- wurtzite-type Al$_{0.67}$Sc$_{0.33}$N substituted with beryllium on 12.5% of the cation sites and compensating nitrogen vacancies on 4.17% of the nitrogen sites, zero pressure, single Al$_{26}$Sc$_{16}$Be$_6$N$_{46}$ SQS realization, uniform (no nucleation or domain walls) switching through the layered hexagonal structure: HSE06 on r²SCAN+rVV10 geometries (remark: not checked against measurements) switching barrier 118.6 meV per formula unit
- bare (110) face of tungsten, reaction MoCp2H2 → MoH(C5H5)2* + H* (MoCp2H2 = bis(cyclopentadienyl)dihydridomolybdenum) at a full inhibitor layer of butanethiol (bound by BuSH → C4H9* + S* + ½ H2; 2.7 per nm²), A = 1.48 nm² per cell: r²SCAN+rVV10 (remark: a spectator ligand has slipped on or left its metal; an unconfirmed saddle; the inhibitors move aside, over an unknown barrier) Bader charge of the reacting W atom at the transition state 0.36 e, Bader charge of the reacting Mo atom at the transition state 1.19 e, Bader charge of the reacting H atom at the transition state -0.38 e